{"formula": "ZrAuGa", "sg": "Pnma", "case": "(110) surface plane, 6.9-Å-thick slab", "xc": "HSEsol+SOC", "calculated band gap [eV]": 0.00}
{"formula": "Hg4ZnSe2Te3", "sg": "Imm2", "case": "(100) surface, 4.4 Å film", "xc": "DFT-HSE06", "calculated band gap [eV]": 1.74}
{"formula": "La3PtTe2", "sg": "I4/mmm", "case": "(100) surface, 8.9 Å film", "xc": "DFT-HSE06", "calculated band gap [eV]": 0.00}
{"formula": "Sr2Cu2BiSb", "sg": "C2/m", "xc": "DFT-HSE06", "calculated band gap [eV]": 0.40}
{"formula": "MgCd2HgTe4", "sg": "R3m", "case": "(11-20) surface plane, 6.9-Å-thick slab", "xc": "DFT-HSE06", "calculated band gap [eV]": 2.15}
{"formula": "Cd3Zn3Se5Te", "sg": "Cm", "xc": "AM05", "calculated band gap [eV]": 0.81}
{"formula": "K2Li2SnTe4", "case": "(110) film, about 9 Å thick (on the ordered crystal's own axes), with S for the outermost Te", "xc": "DFT-HSE06", "calculated band gap [eV]": 2.39}
{"formula": "Hf3Ir2RhAl3", "sg": "P-62m", "case": "(10-10) surface plane, 18.6-Å-thick slab", "xc": "DFT-PBEsol", "calculated band gap [eV]": 0.00}
{"formula": "In3AsSSe2", "sg": "Pmn21", "case": "(100) surface plane, 4.1-Å-thick slab", "xc": "DFT-HSE06", "calculated band gap [eV]": 2.81}
{"formula": "CeTi2O6", "sg": "P-31m", "xc": "DFT-r2SCAN", "calculated band gap [eV]": 1.86, "experimental value": "CeTi2O6 (C2/m): band gap = 2.7 eV"}
{"formula": "GaAlS2Se", "sg": "Cm", "case": "(010) surface plane, 5.6-Å-thick slab", "xc": "DFT-r2SCAN", "remark": "doubtful: the cells may differ in a second way, such as a distortion that only some of them made, so their differences needn't come from the stated change", "calculated band gap [eV]": 2.60}
{"formula": "Y2ZrAs3", "sg": "I4/mmm", "xc": "DFT-PBEsol", "calculated band gap [eV]": 0.00}
{"formula": "MgCd4Se5", "case": "(010)-oriented slab, ~9 Å thick ({110} of the parent cubic lattice)", "xc": "DFT-HSE06", "calculated band gap [eV]": 2.55}
{"formula": "NaLiTaNbTe4", "sg": "C2/m", "xc": "DFT-PBEsol", "calculated band gap [eV]": 0.46}
{"formula": "PoGa2Se4", "sg": "I4/m", "case": "(100) surface plane, 11.3-Å-thick slab", "xc": "N12-SX", "calculated band gap [eV]": 1.81}
{"formula": "MgHfPd2", "sg": "Cmmm", "xc": "PBEsol+DMFT", "calculated band gap [eV]": 0.00}
{"formula": "Ba3SiCl2", "sg": "Immm", "case": "(100) surface, 4.7 Å film", "xc": "DFT-HSE06", "calculated band gap [eV]": 0.53}
{"formula": "IrRhZnSn", "sg": "F-43m", "case": "(110) surface plane, 8.8-Å-thick slab", "xc": "DFT-PBEsol", "calculated band gap [eV]": 0.00}
{"formula": "V7Cr", "sg": "I4/mmm", "case": "(100) surface plane, 8.3-Å-thick slab", "xc": "DFT-r2SCAN", "calculated band gap [eV]": 0.00}
{"formula": "Mg2ZnHgSi4As8", "sg": "Pm", "xc": "N12", "calculated band gap [eV]": 0.00}
{"formula": "CaMg5Y4", "sg": "P4/mmm", "case": "(110) surface plane, 10.7-Å-thick slab", "xc": "DFT-HSE06", "calculated band gap [eV]": 0.00}
{"formula": "WRu2Al", "sg": "P4/mmm", "case": "(110) surface plane, 6.3-Å-thick slab", "xc": "DFT-PBEsol", "calculated band gap [eV]": 0.00}
{"formula": "BaPt2P", "sg": "Fddd", "xc": "DFT-HSE06", "calculated band gap [eV]": 0.00}
{"formula": "NbSe2Br2", "sg": "C2/m", "case": "two-dimensional crystal, layer count 1", "xc": "HISS+SOC", "calculated band gap [eV]": 2.51}
{"formula": "Nb2Mo2O11", "sg": "R-3m", "case": "two-dimensional crystal, layer count 1", "xc": "HSE06+D3", "calculated band gap [eV]": 3.72}
{"formula": "ZrTi5N", "sg": "Cm", "xc": "BEEF-vdW", "calculated band gap [eV]": 0.00}
{"formula": "Mg2Ir3Zn3", "sg": "Amm2", "case": "(010) surface, 5.9 Å film", "xc": "SCAN+rVV10", "calculated band gap [eV]": 0.00}
{"formula": "Y2Pd3Pt3Si", "sg": "P1", "xc": "PBEsol+DMFT", "calculated band gap [eV]": 0.00}
{"formula": "Na2Li2PbSb2", "sg": "R-3m", "case": "(0001) surface plane, 8.4-Å-thick slab", "xc": "MS2", "calculated band gap [eV]": 0.79}
{"formula": "TaMoS2Se2", "sg": "P2/m", "case": "two-dimensional crystal, layer count 1", "xc": "EV93", "calculated band gap [eV]": 0.00}
{"formula": "Ti5Te4", "sg": "I4/m", "case": "(110) surface plane, 7.1-Å-thick slab", "xc": "HISS", "calculated band gap [eV]": 0.00}
{"formula": "EuRh2Ge2", "sg": "I4/mmm", "case": "(100) surface, 6.2 Å film", "xc": "HSEsol", "calculated band gap [eV]": 0.00}